We ran ωB97M-V/SMD//B3LYP-D4 on rupture of the Si–O linkage of Si(OH)F$_{2}$-OSiH$_{3}$ (a molecular model of SiO$_{2}$) on attack by HF together with H$_{3}$PO$_{4}$ in water (microsolvated by 3 additional H2O, c(preassociated etchant) = 1 mol/L, associative path) (remark: this method missed its lab check) and found that its zero-point correction to the Gibbs free energy barrier at 25 °C is 9.4 kJ mol⁻¹ and its thermal enthalpy term ΔH‡_therm of the Gibbs energy of activation at 25 °C is -4.8 kJ mol⁻¹.